Simulation summary

Task: estimate the DFT-r2SCAN result for a neutral oxygen vacancy in rhombohedral AgMg6AlSn8(BO3)16 in R-3, rhombohedral (O-rich limit).
Answer: energy of formation 4.09 eV

Q: What does r2SCAN+rVV10 give for a neutral selenium vacancy in hexagonal Lu2ZnSe4 (lutetium zinc selenide) in P63mc, hexagonal (Se-rich limit)?
A: The energy of formation is 3.91 eV.

Task: estimate the r2SCAN+rVV10 result for a neutral silver vacancy in cubic Ca2AgSb (calcium silver antimonide) in Fm-3m, cubic (Ag-rich limit).
Answer: energy of formation 0.07 eV

Q: What does DFT-r2SCAN give for a neutral lead vacancy in trigonal Ba2Au7Pb12 intermetallic in P-3, trigonal (Pb-rich limit)?
A: The energy of formation is 0.63 eV.